First-principles data

crystal & case & theory & remark & core-level Mo 3d5/2 binding energy (from the vacuum level of the adsorbate-free surface, calibrated to one measured line) [eV] \\
\hline
amorphous Al$_2$O$_3$ with 7.2 OH groups/nm² & Mo atom (bonded to 6 F, and to O of the surface) of intact adsorbed MoF6, adsorbed at a surface density of 0.90 × 10¹⁴ per cm² & HSE06 ΔSCF on r2SCAN+rVV10 geometries & its lab check passed, but had no case like this; one small patch, and a learned potential made the glass; the surface is metastable, as it has a lower form; includes a rearrangement of the slab; its calibration, in a metal, may not carry over; at best metastable, as a reacted form is lower; a bond of the surface opens; less sure, as electrons probably drifted into a level that the hole pulls down; functionals disagree widely; less sure for a transition metal in a compound & 240.85 \\